| compound | symmetry | functional | result |
|---|---|---|---|
| Y6GeP2Se3 | P-1 | r2SCAN+rVV10 | near-Fermi-level density of states (DOS, window half-width ≈ 0.4 eV) 0.271 states/eV per atom |
| Li4SO | P4/mmm, no. 123 | PBEsol | volume 11.4 Å^3/atom |